Calculated properties

| crystal | space group | system | theory | result |
|---|---|---|---|---|
| GeN4Sn2 | P21/m | +1% uniaxial strain along [001] | DFT (PBEsol) | a-axis length 8.507 Å; cell length b 3.304 Å; lattice parameter c 8.692 Å; density ρ 5.715 g/cm^3; mean nearest-neighbor separation 1.923 Å; minimum first-shell coordination distance d_min of N 1.832 Å |
| Al2InO6Y | R32 | - | DFT (PBEsol) | a-axis length 5.222 Å; lattice parameter c 12.72 Å; density ρ 5.864 g/cm^3; mean nearest-neighbor separation 1.945 Å |